compound & space group & case & method & remark & ¹⁷O HFC principal value A$_{ii}$ (lowest in magnitude) [MHz] & ¹⁷O principal hyperfine coupling constant (middle by magnitude) [MHz] & ¹⁷O principal hyperfine coupling constant (largest in magnitude) [MHz] & core spin-polarisation contribution to A$_{iso}$(¹⁷O) [MHz] \\
\hline
m-O$_2$Zr & - & Ta-on-Zr substitution adjacent to an Y-on-Zr substitution, charge -1, spin 1/2, about C1 symmetry, nucleus: O with 3 Zr at 2.12 to 2.30 Å and 1 Ta at 2.19 Å, 2.19 Å from the atom with the most spin & HSE & - & 3.35 & 5.08 & -6.80 & 1.39 \\
α-Al$_2$O$_3$ & #167 & C-on-O substitution adjacent to a La-on-Al substitution, charge +1, spin 1/2, about C1 symmetry, nucleus: O with 1 C at 1.45 Å and 2 Al at 1.86 to 1.98 Å, 1.45 Å from the atom with the most spin & HSE & this charge is never the stable one & 3.22 & 5.10 & -31.6 & 8.26 \\